Crystal, Space group, Theory, Average volume per atom [Å³ per atom]
PbSbSe2I, C2/m, SevenNet-0 (machine-learned potential), 34.6